Simulation summary

According to r²SCAN, VSnSb [Fddd] has a mean Bader basin volume (V) of 12.3 Å³, a mean Bader basin volume (Sn) of 23.4 Å³ and a mean Bader basin volume (Sb) of 25.2 Å³. At the r²SCAN+rVV10 level, C26H26Br2O2P2 [P-1] shows a mean Bader basin volume (C) of 11.7 Å³, a mean Bader basin volume (H) of 5.9 Å³, a mean Bader basin volume (P) of 5.2 Å³, a mean Bader basin volume (O) of 17.9 Å³ and a mean Bader basin volume (Br) of 41.8 Å³.